Computed values

r²SCAN gives monoclinic Ag3Au2Zn6 (C2/m) (remark: doubtful) a near-Fermi-level density of states (DOS, window half-width ≈ 0.4 eV) of 0.288 states/eV per atom.
HSE predicts that orthorhombic As3InPd4Sr2 (C222) has a near-Fermi-level density of states (DOS, window half-width ≈ 0.4 eV) of 0.432 states/eV per atom.
r²SCAN-L gives a neutral In antisite on the Se site (In_Se) (3-fold site) in tetragonal InIr4Se8 (I-4m2) (26-atom supercell) a near-Fermi-level density of states (DOS, window half-width ≈ 0.4 eV) of 0.235 states/eV per atom.
vdW-DF-cx predicts that Zr on the Ca site (Zr_Ca) in tetragonal CaCuO2 (P4/mmm) (1 in every 8 substituted) has a near-Fermi-level density of states (DOS, window half-width ≈ 0.4 eV) of 0.160 states/eV per atom.
r²SCAN predicts that monoclinic Al3Mn2Si2 (Cm) has a near-Fermi-level density of states (DOS, window half-width ≈ 0.4 eV) of 0.456 states/eV per atom, a spin polarization ratio near the Fermi energy of -20.20 % and a highest spin moment of any atom of 0.181 Bohr magnetons.
r²SCAN+D3(BJ) gives a neutral vacancy on the Cu sublattice (V_Cu) in tetragonal CuO6Ru2 (P42/mnm) (36-atom supercell) a near-Fermi-level density of states (DOS, window half-width ≈ 0.4 eV) of 0.539 states/eV per atom.
rev-vdW-DF2 predicts that Nb on the W site (Nb_W) in hexagonal MoS8Ta2W (P-6m2) (1 in every 4 substituted) has a near-Fermi-level density of states (DOS, window half-width ≈ 0.4 eV) of 0.424 states/eV per atom.
GGA-PBEsol gives orthorhombic AgBr3ClRb2 (Amm2) a near-Fermi-level density of states (DOS, window half-width ≈ 0.4 eV) of 0.322 states/eV per atom, a Voigt–Reuss–Hill shear modulus of 6.12 GPa, an aggregate Young's modulus Y (VRH) of 15.53 GPa and a ν (Hill average) of 0.269.
r²SCAN predicts that Mg on the Ag site (Mg_Ag) (site 3 of 3) in tetragonal Ag5Cu2 (I4/mmm) (1 in every 25 substituted) has a near-Fermi-level density of states (DOS, window half-width ≈ 0.4 eV) of 0.272 states/eV per atom.
r²SCAN gives Li on the Ga site (Li_Ga) in tetragonal Ga2MgSrZn (I-4m2) (1 in every 10 substituted) a near-Fermi-level density of states (DOS, window half-width ≈ 0.4 eV) of 0.431 states/eV per atom.
AM05 predicts that Ni on the Co site (Ni_Co) in orthorhombic Al5CoSc3 (Amm2) (1 in every 4 substituted) has a near-Fermi-level density of states (DOS, window half-width ≈ 0.4 eV) of 0.512 states/eV per atom.
r²SCAN gives As on the S site (As_S) (next to 1 Mg and 3 Ti) in rhombohedral Mg2S8ScTi3 (R-3m) (1 in every 16 substituted) (remark: doubtful: the average over energy may be far from the value at the Fermi level itself, and can even change the other way) a near-Fermi-level density of states (DOS, window half-width ≈ 0.4 eV) of 0.638 states/eV per atom.
r²SCAN gives a neutral Sr vacancy (site 2 of 2) in Sr2CuSi (R3m) (28-atom cell) a near-Fermi-level density of states (DOS, window half-width ≈ 0.4 eV) of 0.606 states/eV per atom.
MS-B86bl predicts that Ag substituting for Ir in Y4IrIn (F-43m) (1 in 4) has a near-Fermi-level density of states (DOS, window half-width ≈ 0.4 eV) of 0.872 states/eV per atom.
HSE gives Se substituting for P (next to 4 In) in In2AlN2P (Pm) (1 in 4) a near-Fermi-level density of states (DOS, window half-width ≈ 0.4 eV) of 0.115 states/eV per atom.
HSE06+D3(BJ) gives orthorhombic AsSb (Imm2) (remark: doubtful) a near-Fermi-level density of states (DOS, window half-width ≈ 0.4 eV) of 0.078 states/eV per atom.
HSE predicts that Ag on the Mg site (Ag_Mg) in hexagonal ordered CaMg0.5Zn1.5 (P63/mmc) (1 in every 6 substituted) has a near-Fermi-level density of states (DOS, window half-width ≈ 0.4 eV) of 0.440 states/eV per atom.
AM05 gives orthorhombic MoPt2 (Cmmm) a near-Fermi-level density of states (DOS, window half-width ≈ 0.4 eV) of 0.840 states/eV per atom.
GGA-PBEsol predicts that trigonal MoNbSeTe3 (P3m1) has a near-Fermi-level density of states (DOS, window half-width ≈ 0.4 eV) of 0.551 states/eV per atom and a highest spin moment of any atom of 0.000 Bohr magnetons.
GGA-PBEsol gives S on the N site (S_N) (site 3 of 4) in monoclinic C3Hf5N4Zr2 (Cm) (1 in every 12 substituted) a near-Fermi-level density of states (DOS, window half-width ≈ 0.4 eV) of 0.252 states/eV per atom.
HSE gives Cu3AgP4Se4 (Pm) a near-Fermi-level density of states (DOS, window half-width ≈ 0.4 eV) of 0.080 states/eV per atom.
HSE gives cubic ordered ScSe0.25S0.75 (Pm-3m) a near-Fermi-level density of states (DOS, window half-width ≈ 0.4 eV) of 0.459 states/eV per atom.
r²SCAN gives In on the Sn site (In_Sn) (site 2 of 3) in trigonal Sn5Te7 (P-3m1) (1 in every 15 substituted) a near-Fermi-level density of states (DOS, window half-width ≈ 0.4 eV) of 0.450 states/eV per atom.
GGA-PBEsol gives hexagonal BPt2Yb (P6222) a near-Fermi-level density of states (DOS, window half-width ≈ 0.4 eV) of 3.998 states/eV per atom.